DFT results

Q: What does DFT (LDA) give for YAl3N4 [Cmmm] (remark: doubtful: it includes the strain energy of another functional's geometry)?
A: The ΔEf is -1.5 eV/atom.

Task: estimate the GFN1-xTB (tight binding) result for In4GaAlN6 [No. 8] (-3.6% uniaxial deformation along [100]).
Answer: elastic strain energy 6.226 meV/atom and applied uniaxial stress (σ > 0 for tension) -3.509 GPa

Q: What does HSE03 give for ScAlN2 [No. 123]?
A: The calculated bandgap energy is 1.6 eV.

Q: What does DFT (LDA) give for Cd4Se3Te [P3m1] (+1.2% biaxial strain in the (0001) plane)?
A: The elastic strain energy is 2.189 meV/atom and the mean in-plane stress (negative in compression) is 0.995 GPa.

Q: What does PET-OMat-S+D3(BJ) (machine-learned potential) give for Al2AsSb [No. 156]?
A: The K0 is 61 GPa.

Task: estimate the DFT-r2SCAN result for wurtzite MgO [P63mc] (on the lattice of ZnO).
Answer: me* 0.36 m_e

Q: What does DFT-r2SCAN give for Li7BiO6 [No. 146]?
A: The calculated lowest direct band-gap energy E_dir is 2.479 eV.

Task: estimate the DFT (LDA) result for PbGeSi2O8 [No. 12].
Answer: orientationally averaged effective hole mass (harmonic average) 1.384 m_e